Calculated properties

AM05 gives neutral Sb on the P site in Al4PSbAs2 (I-4) (relative to the pure elements, supercell of 32 atoms) (remark: doubtful: it includes the strain energy of another functional's geometry) a formation energy of 1.09 eV.